First-principles data

[r²SCAN+D3(BJ)] Fr2NaBiH2F4 in I4/mmm, #139: enthalpy of formation = -1.9 eV per atom
[HSE06] HfRuTiSi2 in I-4m2, #119: enthalpy of formation = -0.8 eV per atom
[r²SCAN+rVV10+SOC] Pt3Te4Se2 in R3, #146: enthalpy of formation = -0.4 eV per atom
[r²SCAN] SrCaNi2C2 in Fmmm, #69: enthalpy of formation = 0.0 eV per atom
[vdW-DF-cx] Ca2PdZnP2 in P-6m2, #187: enthalpy of formation = -0.9 eV per atom
[LDA] GaGeSb2 in R-3m, #166: enthalpy of formation = 0.1 eV per atom
[r²SCAN] Ni4Cu3 in R3: enthalpy of formation = 0.0 eV per atom
[r²SCAN] Pb7S5Se2 in R-3m, #166: enthalpy of formation = -0.7 eV per atom